First-principles data

crystal & symmetry & system & functional & remark & result \\
\hline
Si dangling-bond defect with O_3 back-bonding near the interface of nitrided SiO$_2$ on Si$_{0.75}$Ge$_{0.25}$(110) under strain to Si & - & 6.1 Å into the amorphous SiO2 from interface 1, total charge 0, reaction: Si• + H2O → Si-OH + H & r2SCAN+rVV10 & one path at one site in one model; the bonds that change differ from those named; only one step of a longer route, starting from an intermediate; the products have a lower arrangement; not checked against measurements & energy of the reaction-path end point relative to the neutral dangling bond and H$_2$O at infinite separation -0.86 eV \\
indium gallium oxide (amorphous, 1 In per 5 Ga) & - & O atom (bonded to 1 In and 2 Ga; 3.54 Å from the defect) at interstitial H (charge -1; as a hydroxyl; nearest metals Ga at 2.5 Å, In at 2.7 Å, Ga at 2.7 Å, Ga at 2.9 Å and Ga at 2.9 Å) & LAK on r2SCAN geometries & such values missed their lab check; a learned potential made the glass; metals trap two of the electrons, and in HSE06 such forms are almost never as stable as charge +1 & oxygen-17 quadrupolar coupling C_Q 5.35 MHz \\
tungsten monocarbide (WC) & P$\bar{6}$m2 & freestanding 0.71 nm thick membrane with (0001) surface orientation, made, 5 atomic layers, W-terminated on both sides, ordered O adlayer of 6.8 atoms/nm² on the top surface, T = 300 K, transport along [11$\bar{2}$0] & r2SCAN & not checked against measurements & width-normalized ballistic conductance at ΔE$_F$ = -0.2 eV 5.13 G₀/nm; width-normalized ballistic conductance at ΔE$_F$ = -0.1 eV 4.54 G₀/nm; width-normalized ballistic conductance at ΔE$_F$ = +0.1 eV 3.81 G₀/nm; width-normalized ballistic conductance at ΔE$_F$ = +0.2 eV 3.66 G₀/nm \\
RuAl & Pm-3m & I migration by the interstitial mechanism, at rest I takes a site of Al and pushes that atom out, at the highest saddle for diffusion in three dimensions, I next to 4 Ru and 4 Al, host Ru displaced off the lattice sites & r2SCAN & rough, from a coarse k-mesh & relaxation volume 37.6 Å³ \\
Si$_3$H$_8$* → SiH$_3$SiH$_2$SiH$_2$* + H* on NiSi$_2$(111), Si-terminated, 5.2 CH$_2$CHCH$_2$ nm⁻² precoverage & - & periodic surface cell of 1.15 square nanometres & rev-vdW-DF2 & not checked against measurements; the surface itself rearranges; the layer has a lower arrangement that the search missed; the search may have missed a lower arrangement of the layer & ΔE of reaction with adsorbates at infinite separation -0.15 eV \\
indium(III) phosphide (InP) & F$\bar{4}$3m & Ni_In at the P core of the 90° Shockley partial dislocation, Burgers vector 1/6⟨112⟩, line along ⟨110⟩, glide plane (111), core structure: glide set, with the double-period reconstruction, one defect per 16.7 Å of line & HSE06 on r2SCAN geometries & the same calculation in r2SCAN missed its lab check in Si; includes the potential of a charged line, which depends on the cell & dislocation binding energy for a Fermi level 0.55 eV above the valence band maximum, positive if attractive 0.71 eV; dislocation binding energy for a Fermi level 1.35 eV above the valence band maximum, positive if attractive 0.93 eV \\
W diffusion along the Σ5 (001) twist grain boundary in fcc Rh & - & - & r2SCAN & this method missed its lab check & segregation energy referenced to the solute's lowest-energy site in bulk Rh (negative values favor segregation) -0.17 eV \\
zinc-blende gallium(III) phosphide & - & defect pair of sulfur substituting for phosphorus and sulfur substituting for phosphorus, charge +1, spin 1/2, about C2v symmetry, nucleus: P with 4 Ga at 2.35 to 2.36 Å, 9.7 Å from the atom with the most spin, mean of 4 alike & PBEsol on HSE06 geometries & this charge is never the stable one; the isotropic part lacks core polarization; in a test radical the isotropic part was over 25% off the all-electron value & isotropic component of the phosphorus-31 hyperfine tensor 13.8 MHz; anisotropic part of the ³¹P hyperfine tensor, (A∥ − a$_{iso}$)/2 0.27 MHz \\
ligand substitution [V(H$_2$O)$_6$]³⁺ + SO$_4$²⁻ → [V(SO$_4$)(H$_2$O)$_5$]⁺ + H$_2$O in water & - & ligand, in any protonation state: sulfate & PBE0-D3(BJ)/SMD//B3LYP-D4 with no outer waters & the same calculation in ωB97M-V/SMD missed its lab check; the method's mean absolute error on like measurements is 10.0 log units & lg K for complex formation at 25 °C 20.2 \\
pristine W(110) & - & Mo atom (in C12H30MoN4; bonded to 4 N, and to W of the surface) of reacted Mo(NtBu)2(NMe2)2 (split into C10H24MoN3 (on W) and C2H6N (on W)), surface concentration Γ = 0.67 nm⁻² & r2SCAN ΔSCF on r2SCAN+rVV10 geometries & its lab check passed, but had no case like this; its calibration, in a metal, may not carry over; other products may be lower; less sure for a transition metal in a compound & Mo 3d5/2 binding energy (referenced to the Fermi level, calibrated to one measured line) 228.44 eV \\
indium zinc oxide (amorphous, 1 In per 5 Zn) & - & O atom (bonded to 4 Zn; 3.45 Å from the defect) at an O vacancy (charge +2; the missing O was bonded to 4 Zn; nearest metals Zn at 1.7 Å, Zn at 2.4 Å, Zn at 2.7 Å, Zn at 2.9 Å and In at 3.1 Å) & r2SCAN & not checked against measurements; a learned potential made the glass; includes a lasting rearrangement of the glass; without the cell's charged background, about 0.2 eV higher per unit of positive charge; with the core hole its sign may differ & initial-state chemical shift of the O 1s binding energy from its mean in the defect-free film -0.03 eV; change in the atom's initial-state O 1s binding energy on introducing the defect 0.13 eV \\
indium gallium oxide (amorphous, 1 In per 1 Ga) & - & O atom (bonded to 1 In and 2 Ga at 1.86 to 2.11 Å), pristine structure from quench run 6 & r2SCAN with semicore states & such values missed their lab check; a learned potential made the glass & oxygen-17 quadrupolar coupling C_Q 2.61 MHz \\
the reaction IrF6* → IrF5* + F* on Al/Ir-terminated IrAl(110) precovered with 6.8 CH3 per nm² & - & 1.02 nm² cell & RPBE//rev-vdW-DF2 & an adsorbed state may be short-lived; the saddle has no imaginary mode on a rigid slab & activation energy (E$_a$) relative to the adsorbed reactant state 0.02 eV \\
amorphous In-Zn oxide (In:Zn = 1:2) & - & Zn atom (bonded to 3 O; to 4 O without the defect; 2.43 Å from the defect) at an O vacancy holding one H (charge +1; as H on metal; the missing O was bonded to 5 Zn; nearest metals Zn at 1.9 Å, Zn at 2.0 Å, Zn at 2.1 Å, Zn at 2.4 Å and Zn at 2.5 Å) & HSE06 on r2SCAN geometries & such values missed their lab check; a learned potential made the glass & ⁶⁷Zn C_Q 52.2 MHz \\
diamond-cubic germanium & Fd$\bar{3}$m & defect pair of substitutional silicon and a lithium interstitial defect, at the measured lattice, charge +1, C2v symmetry, local vibrational mode: the highest of 6, shared by the defect's Si and Li & PBEsol & - & harmonic vibrational frequency (64-site supercell, single k-point) 383 cm^-1 \\
amorphous In-Ga-Zn oxide (In:Ga:Zn = 3:2:1) & - & In atom (bonded to 5 O; 3.25 Å from the defect) at an O vacancy holding one H (charge +1; as H on metal; the missing O was bonded to 3 In; nearest metals In at 2.0 Å, In at 2.5 Å, In at 3.2 Å, In at 3.3 Å and Ga at 3.5 Å) & HSE06 on r2SCAN geometries & such values missed their lab check, which had only other elements; a learned potential made the glass & ¹¹⁵In NQCC (C_Q) 381 MHz \\